First-principles data

- hydroxylated monoclinic HfO2(001), with 7.6 bridging OH per nm², after replacing 7.6 OH per nm² by Br, removal of one surface atom as HfBr4(g), 1.05 nm² cell: r²SCAN+rVV10 (remark: not checked against measurements; an upper bound) lowest-energy removal cost among the sites examined, any ligands taken off the surface 2.76 eV
- HCl-adsorbed InP(110) (surface density 2.0 HCl nm⁻², no preadsorbed species), removal of one surface atom as InCl(g), 1.47 nm² supercell: HSE06//r²SCAN+rVV10 (remark: not checked against measurements; an upper bound) lowest-energy removal cost among the sites examined, any ligands taken off the surface 2.66 eV
- Mo(110) precovered with 0.5 ML O in threefold hollow sites (2×1), with 21.5 F/nm² then adsorbed, removal of one surface atom as MoO2F2(g), 1.12 nm² supercell: r²SCAN+rVV10 (remark: not checked against measurements; a rebuilt layer, which a real surface needn't reach; an upper bound) lowest-energy removal cost among the sites examined, any ligands taken off the surface 5.53 eV
- initially bare Si0.5Ge0.5(100), with buckled dimers (p(2×2)), after adsorbing 3.3 Br per nm², removal of one surface atom as GeBr4(g), 1.23 nm² cell: rev-vdW-DF2//r²SCAN+rVV10 (remark: not checked against measurements; an upper bound; one random arrangement of the alloy) lowest-energy removal cost among the sites examined, any ligands taken off the surface 6.01 eV
- 4H-SiC(0001), with one H on each top Si atom, after replacing 3.1 H per nm² by F, removal of one surface atom as SiF(g), 0.98 nm² cell: HSE06//r²SCAN+rVV10 (remark: not checked against measurements; an upper bound; on the hexagonally stacked one of this polytype's two terraces) lowest-energy removal cost among the sites examined, any ligands taken off the surface 9.60 eV
- initially bare bixbyite In2O3(111), after replacing 3.4 O per nm² by 2 Br each, removal of one surface atom as InBr3(g), 1.78 nm² cell: RPBE//r²SCAN+rVV10 (remark: not checked against measurements; a rebuilt layer, which a real surface needn't reach; an upper bound) lowest-energy removal cost among the sites examined, any ligands taken off the surface 0.61 eV
- RuAl(110) slab, initially bare, with Cl surface coverage of 16.0 atoms per square nanometre, removal of one surface atom as Ru(g), 1.00 nm² supercell: r²SCAN+rVV10 (remark: not checked against measurements; a rebuilt layer, which a real surface needn't reach; an upper bound; r2SCAN+rVV10's magnetism here may be an artefact) lowest-energy removal cost among the sites examined, any ligands taken off the surface 6.48 eV
- initially bare CoSi2(111), ending in a Si-Co-Si trilayer, after adsorbing 16.4 F per nm², removal of one surface atom as Co(g), 1.10 nm² supercell: RPBE//r²SCAN+rVV10 (remark: not checked against measurements; a rebuilt layer, which a real surface needn't reach; an upper bound; r2SCAN+rVV10's magnetism here may be an artefact) lowest-energy removal cost among the sites examined, any ligands taken off the surface 4.16 eV
- initially bare a-Al₂O₃ after replacement of 9.9 O/nm² with F (2 F per O replaced), removal of one surface atom as AlF3(g), 1.11 nm² supercell: RPBE//r²SCAN+rVV10 (remark: not checked against measurements; a rebuilt layer, which a real surface needn't reach; an upper bound; one patch of a glass that a learned potential made; the slab may be too thin) lowest-energy removal cost among the sites examined, any ligands taken off the surface 1.74 eV
- originally bare rutile-type SnO₂(110) slab with 4.7 O nm⁻² removed and 2 Cl added in place of each, removal of one surface atom as SnCl4(g), 1.29 nm² supercell: HSE06//r²SCAN+rVV10 (remark: not checked against measurements; an upper bound; sensitive to the slab's thickness) lowest-energy removal cost among the sites examined, any ligands taken off the surface 2.74 eV
- initially bare wurtzite ZnO(10-10), after replacing 4.5 O per nm² by 2 F each, removal of one surface atom as ZnF2(g), 1.34 nm² cell: HSE06//r²SCAN+rVV10 (remark: not checked against measurements; an upper bound) lowest-energy removal cost among the sites examined, any ligands taken off the surface 2.96 eV
- initially clean Ag(100) after adsorption of 6.0 Br atoms per nm², removal of one surface atom as AgBr(g), 1.33 nm² supercell: rev-vdW-DF2//r²SCAN+rVV10 (remark: not checked against measurements; an upper bound) lowest-energy removal cost among the sites examined, any ligands taken off the surface 3.01 eV
- rearranged form of amorphous Si3N4 with F and NH, after replacing 1.7 N per nm² by 3 F each, removal of one surface atom as SiF4(g), 1.16 nm² supercell: r²SCAN+rVV10 (remark: not checked against measurements; a rebuilt layer, which a real surface needn't reach; an upper bound; one patch of a glass that a learned potential made) lowest-energy removal cost among the sites examined, any ligands taken off the surface 5.15 eV
- SiO₂(101) (α-cristobalite, 4.9 F/nm² termination + 2.5 adsorbed HF/nm²), removal of one surface atom as SiF4(g), 1.63 nm² supercell: HSE06//r²SCAN+rVV10 (remark: not checked against measurements; a rebuilt layer, which a real surface needn't reach; an upper bound) lowest-energy removal cost among the sites examined, any ligands taken off the surface 5.32 eV
- Ge(111):H, one H on each top Ge atom, after substituting I for 2.4 H per nm², removal of one surface atom as GeI2(g), 1.25 nm² supercell: RPBE//r²SCAN+rVV10 (remark: not checked against measurements; an upper bound) lowest-energy removal cost among the sites examined, any ligands taken off the surface 3.47 eV
- initially bare cubic TaN(100), after replacing 1.3 N per nm² by O, removal of one surface atom as TaO(g), 0.77 nm² supercell: rev-vdW-DF2//r²SCAN+rVV10 (remark: not checked against measurements; a rebuilt layer, which a real surface needn't reach; an upper bound; r2SCAN+rVV10's magnetism here may be an artefact; the starting surface has a lower form) lowest-energy removal cost among the sites examined, any ligands taken off the surface 7.25 eV
- HF-adsorbed β-Ga₂O₃(010) (rearranged, initially clean, 10.2 molecules/nm²), removal of one surface atom as H2O(g), 1.37 nm² supercell: rev-vdW-DF2//r²SCAN+rVV10 (remark: not checked against measurements; a rebuilt layer, which a real surface needn't reach; an upper bound) lowest-energy removal cost among the sites examined, any ligands taken off the surface 1.34 eV
- initially clean Al(110) after adsorption of 1.1 Cl atoms per nm², removal of one surface atom as AlCl(g), 0.90 nm² supercell: r²SCAN+rVV10 (remark: not checked against measurements; an upper bound) lowest-energy removal cost among the sites examined, any ligands taken off the surface 2.56 eV
- initially bare amorphous InGaZnO4, after adsorbing 6.0 HBr per nm², removal of one surface atom as H2O(g), 1.16 nm² cell: r²SCAN+rVV10 (remark: not checked against measurements; a rebuilt layer, which a real surface needn't reach; an upper bound; one patch of a glass that a learned potential made) lowest-energy removal cost among the sites examined, any ligands taken off the surface 1.69 eV
- initially bare AlN(10-10), after adsorbing 6.5 HCl per nm², removal of one surface atom as NH3(g), 0.93 nm² cell: rev-vdW-DF2//r²SCAN+rVV10 (remark: not checked against measurements; an upper bound) lowest-energy removal cost among the sites examined, any ligands taken off the surface 4.43 eV
- initially clean Cu(110) after adsorption of 16.7 N atoms per nm², removal of one surface atom as Cu(g), 0.72 nm² supercell: r²SCAN+rVV10 (remark: not checked against measurements; a rebuilt layer, which a real surface needn't reach; an upper bound; the slab may be too thin) lowest-energy removal cost among the sites examined, any ligands taken off the surface 5.00 eV
- (1̄11) surface of monoclinic ZrO₂, bare at first, then loaded with 5.3 HCl per nm², removal of one surface atom as H2O(g), 1.33 nm² supercell: HSE06//r²SCAN+rVV10 (remark: not checked against measurements; a rebuilt layer, which a real surface needn't reach; an upper bound) lowest-energy removal cost among the sites examined, any ligands taken off the surface 1.19 eV
- Si(111) with a full top-site H termination (one H per top Si atom) after adsorbing 0.9 HCl per nm², removal of one surface atom as SiCl(g), 1.15 nm² supercell: HSE06//r²SCAN+rVV10 (remark: not checked against measurements; a rebuilt layer, which a real surface needn't reach; an upper bound) lowest-energy removal cost among the sites examined, any ligands taken off the surface 6.26 eV
- restructured hexagonal La₂O₃(0001) surface, hydroxylated with OH groups, onto which 0.8 HCl per nm² have been adsorbed, removal of one surface atom as H2O(g), 1.20 nm² supercell: rev-vdW-DF2//r²SCAN+rVV10 (remark: not checked against measurements; an upper bound) lowest-energy removal cost among the sites examined, any ligands taken off the surface 1.39 eV
- initially bare NiSi(010) surface (Pnma, shortest axis b) at an adsorbed H coverage of 10.6 nm⁻², removal of one surface atom as Ni(g), 1.13 nm² supercell: rev-vdW-DF2//r²SCAN+rVV10 (remark: not checked against measurements; a rebuilt layer, which a real surface needn't reach; an upper bound; the starting surface has a lower form) lowest-energy removal cost among the sites examined, any ligands taken off the surface 5.69 eV
- initially clean Pt(111) after adsorption of 7.5 I atoms per nm², removal of one surface atom as PtI(g), 0.80 nm² supercell: rev-vdW-DF2//r²SCAN+rVV10 (remark: not checked against measurements; a rebuilt layer, which a real surface needn't reach; an upper bound) lowest-energy removal cost among the sites examined, any ligands taken off the surface 4.69 eV
- TiN(111), with a full layer of O in the places of the next N, after adsorbing 3.2 Cl per nm², removal of one surface atom as TiCl(g), 0.93 nm² cell: rev-vdW-DF2//r²SCAN+rVV10 (remark: not checked against measurements; a rebuilt layer, which a real surface needn't reach; an upper bound) lowest-energy removal cost among the sites examined, any ligands taken off the surface 8.16 eV
- monolayer MoS₂ with 11.5 S per nm² replaced by F, removal of one surface atom as MoF6(g), 1.40 nm² supercell: HSE06//r²SCAN+rVV10 (remark: not checked against measurements; an upper bound) lowest-energy removal cost among the sites examined, any ligands taken off the surface 11.51 eV
- initially clean Ru(0001) after adsorption of 5.3 O atoms per nm², removal of one surface atom as RuO3(g), 0.76 nm² supercell: rev-vdW-DF2//r²SCAN+rVV10 (remark: not checked against measurements; an upper bound) lowest-energy removal cost among the sites examined, any ligands taken off the surface 8.92 eV
- initially clean Ir(111) after adsorption of 5.2 H atoms per nm², removal of one surface atom as IrH(g), 0.76 nm² supercell: RPBE//r²SCAN+rVV10 (remark: not checked against measurements; an upper bound) lowest-energy removal cost among the sites examined, any ligands taken off the surface 7.22 eV
- initially bare RuO2(110), after replacing 0.9 O per nm² by 2 Cl each, removal of one surface atom as RuCl(g), 1.18 nm² cell: RPBE//r²SCAN+rVV10 (remark: not checked against measurements; an upper bound; its electronic state is in doubt; r2SCAN+rVV10's magnetism here may be an artefact) lowest-energy removal cost among the sites examined, any ligands taken off the surface 5.49 eV
- initially clean Ni(110) after adsorption of 5.9 H atoms per nm², removal of one surface atom as Ni(g), 0.68 nm² supercell: RPBE//r²SCAN+rVV10 (remark: not checked against measurements; an upper bound; its electronic state is in doubt) lowest-energy removal cost among the sites examined, any ligands taken off the surface 4.56 eV